Task: estimate the DFT-PBE result for MgZnTe2 (space group P-4m2).
Answer: calculated smallest direct gap 1.474 eV

Q: What does HSE06@PBE give for Sb2Se2Te (space group R-3m) (-1.5% uniaxial strain along [1-100], other dimensions held)?
A: The calculated smallest direct gap is 0.386 eV.